First-principles data

formula; symmetry; system; method; remark; total magnetic moment per cell [μ_B]; maximum spin magnetic moment on a single atom [μ_B]
ZnMnS2; P3m1; Cu substituting for Mn (site 2 of 2), 25% Cu; DFT-PBEsol; -; 14.09; 4.188
2H graphite (C); -; neutral Hᵢ defect, 48 atoms/cell; DFT (LDA); doubtful; 0.491; 0.043
monoclinic Pt₃PdS₃Te; Pm, monoclinic; Fe_Pt defect (next to 2 S and 2 Te), x_Fe = 8.33%; DFT-PBEsol; doubtful: the moment doesn't fit the electron count, so bands are partly filled on this k-mesh; 3.188; 2.363
rhombohedral Ca₃SiO₅; -; Cu_Ca defect (site 3 of 3), substitution level 1/9; revPBE+D3(BJ); -; 1; 0.519
orthorhombic perovskite TiBaO₃; -; neutral Fᵢ defect, 30 atoms/cell; DFT-PBE; -; 1; 0.415
trigonal BeBr₂; P3₁21, trigonal; neutral Brᵢ defect, 27 atoms/cell; DFT-r2SCAN; -; 1; 0.357
orthorhombic HfGeTe₄; Cmc2₁, orthorhombic; neutral V_Ge defect, 36 atoms/cell; DFT-PBE; doubtful: the moment doesn't fit the electron count, so bands are partly filled on this k-mesh; 0.822; 0.354
monoclinic Cd₂MgSe₃; P2₁, monoclinic; Sb_Mg defect, substitution level 1/4; DFT-PBE; -; 0.905; 0.257
BiSbSeTe2; -; As substituting for Se in a sheet, 1 in 4; DFT-PBE; doubtful: the moment doesn't fit the electron count, so bands are partly filled on this k-mesh; 0.686; 0.092
BiSbTe3; R3m; neutral Bi vacancy, 35-atom cell; DFT (LDA); doubtful; 0.000; 0.000
LiBSiO4; I-4; neutral Si vacancy, 35-atom cell; PW91; -; 4; 0.822
Sb2Se3; -; I substituting for Se (site 1 of 3) in a sheet, 16.7% I; DFT-PBEsol; -; 0.999; 0.243
ferroelectric LiTaO3; R3c; Mg substituting for Li, 1 in 8; DFT-PBEsol; doubtful; 0.159; 0.036
rhombohedral Sc₂Se₂Te; R3m, rhombohedral; P_Se defect (3-fold site), 25% P-doped, under -1% (0001) epitaxial strain; PBE+D3(BJ); doubtful; 0.306; 0.086
InCuGa2O4; P-6m2; P substituting for O (next to 1 Cu and 3 Ga), 1 in 16; AM05; doubtful; 0.373; 0.081
LaTa3O9; C2/m; N substituting for O (site 2 of 7), 1 in 18; DFT-r2SCAN; -; 1; 0.528
HfSTe; -; vanadium atom occupying a Hf lattice site in a sheet, biaxial strain ε∥ = +2%, V doping level 14.3%; DFT-PBE; doubtful: the moment doesn't fit the electron count, so bands are partly filled on this k-mesh; 2; 1.835
cubic Cs3AlF6; Fm-3m; neutral Cs vacancy (6-fold site), 40-atom cell; DFT-PBE; -; 0.996; 0.099
Föppl-structure LiO; -; F_O defect, substitution level 1/16; DFT-PBE; -; 1; 0.246
cotunnite (PbCl₂); -; Sb_Pb defect, x_Sb = 12.5%; DFT-PBE; -; 1; 0.287
monoclinic V₂CrAuO₇; C2, monoclinic; neutral Crᵢ defect, 33 atoms/cell; DFT-PBEsol; -; 15; 2.416
orthorhombic ordered Hf₀.₅Ti₀.₅O₂; P2₁2₁2, orthorhombic; neutral V_Hf defect, 24 atoms/cell; PBE+U; -; 4; 0.632
tetragonal B₂S₂Te; I4₁md, tetragonal; Sb_S defect, substitution level 1/12; DFT-PBE; doubtful; 0.337; 0.049
ilmenite NbLiO₃; -; Pb_Li defect, substitution level 1/8; DFT-PBE; -; 1; 0.340
W2S3Te; P-3m1; In substituting for W (next to 6 S), 25% In; DFT (LDA); doubtful; 0.015; 0.005
triclinic Mg₄Ca₂AsN₃; P1, triclinic; La_Ca defect (5-fold site), substitution level 1/6; RPBE; -; 0.926; 0.174
tetragonal NbTiO₄; I4̄m2, tetragonal; Zr_Ti defect, substitution level 1/5; DFT-r2SCAN; -; 3.345; 0.488
wurtzite AlAs; -; S_As defect, substitution level 1/18; DFT (LDA); doubtful; 0.000; 0.000
rhombohedral Bi₂MnTe₄; R3̄m, rhombohedral; neutral V_Te defect (3-fold site), +3% biaxial strain in the (0001) plane, 28-atom supercell; rev-vdW-DF2; -; 20; 4.200
rhombohedral ordered Ga₀.₅Al₀.₅P; R3m, rhombohedral; neutral Al_P defect (next to 1 Al and 3 Ga), 28 atoms/cell; DFT-PBEsol; doubtful: the moment doesn't fit the electron count, so bands are partly filled on this k-mesh; 1.743; 0.154
brucite-type H₂CdO₂; -; neutral V_Cd defect, 30 atoms/cell; r2SCAN+D3(BJ); -; 2; 0.262
cubic Li₃Sb; -; neutral V_Li defect (next to 8 Li), 32 atoms/cell; DFT (LDA); doubtful; 0.001; 0.000